Simulation summary

Calculations on Sn4C3Ge (P3m1) (+1% uniaxial strain along [1-100]) with rev-vdW-DF2 yield a mean transverse strain of -0.334 %. Calculations on MnFeAs (No. 129) (-1.5% uniaxial strain along [110]) with GGA-PBE yield a mean transverse strain of 0.289 %. Calculations on ordered Hf0.5Ti0.5S2 (No. 164) (+1.2% uniaxial strain along [0001]) with PBE+D3(BJ) yield a mean transverse strain of -0.057 %. Calculations on BaMnSb2 (No. 139) (-0.75% uniaxial strain along [001]) with GGA-PBEsol yield a mean transverse strain of 0.212 %. With GGA-PBE, we obtain for TiZnGa2 (No. 123) (+1.5% uniaxial strain along [001]) a mean transverse strain of -0.324 %. With GGA-PBEsol, we obtain for Sr2N (No. 166) (+0.8% uniaxial strain along [0001]) a mean transverse strain of -0.035 %. Calculations on TaO2F (No. 123) (-0.75% uniaxial strain along [110]) with GGA-PBEsol yield a mean transverse strain of 0.262 %. With GGA-PBE, we obtain for WSiC2 (P63mc) (-3% uniaxial strain along [11-20]) a mean transverse strain of 0.697 %. With GGA-PBE, we obtain for AuCuSn2 (No. 164) (-1.5% uniaxial strain along [1-100]) a mean transverse strain of 0.642 %. Calculations on InGa3N3As (P3m1) (+2.4% uniaxial strain along [0001]) with GGA-PBEsol yield a mean transverse strain of -0.659 %. With GGA-PBEsol, we obtain for Ba2ZrPbO6 (P4/mmm) (+3% uniaxial strain along [001]) a mean transverse strain of -0.604 %. With r²SCAN, we obtain for Au3In4Sn2 (No. 164) (+0.75% uniaxial strain along [0001]) a mean transverse strain of -0.277 %.